{"formula": "amorphous InGaZnO4", "case": "Zn atom (bonded to 5 O at 1.97 to 2.17 Å), defect-free, quenched sample 8", "xc": "HSE06 on r2SCAN geometries", "remark": "such values missed their lab check; a learned potential made the glass", "C_Q(⁶⁷Zn) [MHz]": -15.2}